Formula  Space group  Method  Width of the hyperbolic region [eV]  Average interband dielectric loss factor ε″ over the 800–2500 nm band
Ca4MgIr  C2/c, No. 15  r²SCAN  0.00  33
Ca5Pt3  I4/mcm, No. 140  r²SCAN  0.00  28
FeCo  P4mm, No. 99  r²SCAN  0.00  22
La3RuCu  C2/m, No. 12  r²SCAN  0.00  44